DFT results

With RPBE//r²SCAN+rVV10, we obtain for the etch step (*O)3Si(OCH3) + HF(g) + NH3(g) → (*O)2SiF(OCH3) + *OH + NH3(g) (HF breaking the Si-O back bond, with NH3 as the proton's relay) on α-cristobalite SiO2 (101) slab, OCH3 coverage 4.9 nm⁻² (1.63 nm² cell) (remark: not checked against measurements) a co-adsorption energy of both molecules before reaction (negative if bound) of -0.32 eV, a reaction energy (from the separated reactants to the separated products) of 1.23 eV, a reaction energy (from the separated reactants to the separated products, at the best site found) of 0.20 eV and a reaction energy (from the separated reactants to the adsorbed products, before desorption) of 1.22 eV.